[r2SCAN+rVV10] F-43m InP(110) on Immm Sr2PdO3(001): interfacial work of separation = 0.637 J m⁻², smallest cross-interface atomic separation = 2.26 Å, dipole potential step across the interface = 2.34 eV
[r2SCAN+rVV10 with HSE06 band edges] SnO2 (101) (P42/mnm) with a FeAl3Si2 (100) (Pbcn) overlayer (remark: this method failed a lab check: a barrier's change between two metals on one substrate): electron injection barrier = -0.362 eV, hole injection barrier = 3.21 eV
[r2SCAN+rVV10] Xe (100) (Fm-3m)/Ca3BiN (100) (Pm-3m) stack: interfacial work of separation = 0.133 J m⁻², smallest cross-interface atomic separation = 3.51 Å, dipole potential step across the interface = -0.469 eV
[r2SCAN+rVV10 with HSE06 band edges] Pm-3m SrTiO3(100) on I-42d CaGeN2(001): valence band offset Ev(SrTiO3) − Ev(CaGeN2) = -1.88 eV, conduction band offset Ec(SrTiO3) − Ec(CaGeN2) = -2.56 eV
[r2SCAN] YBiHf2O8 in P1, #1: cell volume per atom = 13 A^3/atom
[HSE06+SOC] junction between Mg0.0625Zn0.9375Se and AlP on GaAs0.4125P0.5875(110) (remark: this method failed a lab check: barrier for electrons): conduction band offset Ec(AlP) − Ec(Zn0.9375Mg0.0625Se) = -0.229 eV
[r2SCAN+rVV10] Ba3ThN2Br in R3m, #160, partner: Mg(0001): DFT (r2SCAN+rVV10) work of adhesion to the magnesium (0001) surface = 1.55 J m⁻²
[r2SCAN] Hf3ZnN in Pm-3m: magnetization M = 0.0 μ_B/atom
[r2SCAN+rVV10] Hf3N2 in Immm, #71: G = 116 GPa, Young's modulus (Y) = 296 GPa
[r2SCAN+rVV10 with HSE06 band edges] NaBr (100) (Fm-3m) with a PdSi (011) (Pnma) overlayer (remark: this method failed a lab check: a barrier's change between two metals on one substrate): electron injection barrier = 2.19 eV, hole injection barrier = 3.15 eV
[r2SCAN] Th2SnO2 in I4/mmm, #139: mass per unit volume = 9.82 g/cm3, energy above the lowest-energy combination of other phases = 14 meV atom⁻¹, cohesive energy = 6.93 eV atom⁻¹, density of states at the Fermi energy = 0.13 per eV per atom
[HSE06+SOC] Hg0.6875Zn0.3125Te/Zn0.125Cd0.875Se0.375Te0.625 on CdTe(001): conduction band offset Ec(Zn0.125Cd0.875Se0.375Te0.625) − Ec(Hg0.6875Zn0.3125Te) = 0.427 eV, valence band offset Ev(Hg0.6875Zn0.3125Te) − Ev(Zn0.125Cd0.875Se0.375Te0.625) = 0.457 eV, computed band gap Eg of Hg0.6875Zn0.3125Te = 0.176 eV, computed band gap Eg of Zn0.125Cd0.875Se0.375Te0.625 = 1.06 eV